formula, symmetry, case, functional, "κl,avg (HSE06, T = 300 K) [W/mK]", lowest directional lattice thermal conductivity at room temperature from the Boltzmann transport equation with HSE06 [W/mK], anisotropy factor κ_lat(max)/κ_lat(min) at room temperature from the BTE with the HSE06 hybrid functional, average phonon linewidth as a percentage of frequency at room temperature from a BTE calculation at the HSE06 level [%], wave-like tunneling fraction of κL at room temperature from the Boltzmann transport equation with HSE06 [%]
Cs2TiSnW2O8(AsO4)2, P1, temperature: 300, Boltzmann equation in the hybrid HSE06, 0.68, 0.29, 3.16, 6.45, 48.38
Mg2 S1 Se1, "P-4m2, #115", temperature: 300, Boltzmann equation in the hybrid HSE06, 19.8, 16.62, 1.28, 0.73, 0.35